First-principles data

According to optPBE-vdW, a sheet of In5GaSe3S3 (Cm) (1 layer) has a harmonic average of the effective mass of holes over crystal directions of 2.773 m_0.
According to r2SCAN, a (100)-oriented surface of ScB₄ (P4/mbm) (6.9-Å-thick slab) has a surface formation energy of 2.50 J/m^2.
According to LDA, the neutral Zn vacancy (site 2 of 7) in ordered Mg₀.₁₂₅Zn₀.₈₇₅S₀.₈₇₅Se₀.₁₂₅ (P3m1) (48-atom simulation cell) (remark: doubtful: the moment doesn't fit the electron count, so bands are partly filled on this k-mesh) has a total spin moment per cell of 0.625 Bohr magnetons and a maximum site-projected spin moment of 0.082 Bohr magnetons.
According to HSE06, a (110)-oriented surface of Sc₄HfCu₅ (P4/mmm) (9.0-Å-thick slab) has a calculated bandgap of 0.00 eV.
According to r2SCAN, Cu incorporated on the Zn sublattice in SrLa₃Zn₂ (P4/mmm) (1 out of 8) (remark: doubtful: the cells may be in different spin or electronic states, so their differences needn't come from the stated change) has a density of states N(E) averaged over approximately EF ± 0.4 eV of 0.963 states/eV per atom.
According to PBEsol, the (110) surface of CdSiN2 (I-42d) (16.9 Å film) has a calculated min. direct gap of 1.633 eV.
At the r2SCAN level, a (001)-oriented surface of HfCoAl₂ (Cmcm) (6.6-Å-thick slab) shows a density of states N(E) averaged over approximately EF ± 0.2 eV of 0.648 states/eV per atom.
At the PET-OMat-S (machine-learned potential) level, NiSiSe (Pca2₁) (remark: without LO-TO splitting) shows a maximum zone-center phonon frequency (no LO-TO splitting) of 366 cm^-1.
At the optB88-vdW level, a (100)-oriented slab of AuGeTe₄ (thickness ≈ 10 Å, indices referred to the ordered cell) shows a density of states N(E) averaged over approximately EF ± 0.2 eV of 0.631 states/eV per atom.
At the r2SCAN level, KBS₂ (R3̄c) shows an E_f of -1.03 eV per atom.
According to r2SCAN, TiV₃O₈ (C222) has an E_f of -2.79 eV per atom.
According to PBEsol, a (101)-oriented surface of Y₅PdCu₄ (P4/mmm) (10.1-Å-thick slab) has a surface formation energy of 1.49 J/m^2.